crystal	space group	functional	avg. Bader charge (N) [e]	avg. Bader charge (H) [e]	avg. Bader charge (Cu) [e]	avg. Bader charge (C) [e]	avg. Bader charge (Br) [e]
triclinic C₁₀H₁₀Br₂Cu₂N₂	P1̄, No. 2	r2SCAN+rVV10	-1.29	0.07	0.59	0.19	-0.57